Simulation summary

Task: estimate the r²SCAN result for the Hf-vacancy pair (HfLa–VLa) in hexagonal lanthanum oxide (charge -2, on the O site with 4 La at 2.37 to 2.45 Å) (remark: such values missed their lab check, which had only other elements).
Answer: initial-state chemical shift of the lanthanum 3d binding energy for one atom 5.9 Å from the centre of the defect, referenced to the perfect lattice -0.44 eV